Formula  Symmetry  Theory  Average of the 10 shortest interatomic distances from the Co site [angstrom]
Ni₃CoGeSi₃  Pm  GGA-PBEsol  2.462
RhPtCo3Al10  Pm  GGA-PBEsol  2.494
Co₂Pt₂GeSi₃  Pm  GGA-PBEsol  2.539
Ni₃CoGe₂Si₂  Pm  GGA-PBEsol  2.479
NiPdCo₂Ge₄  Pm  GGA-PBEsol  2.547
CoPdSi₂  P2₁/m  GGA-PBE  2.533
Co4GeSi3  Pm  GGA-PBEsol  2.496
Ni₂PdCoSi₂Ge₂  Pm  GGA-PBEsol  2.518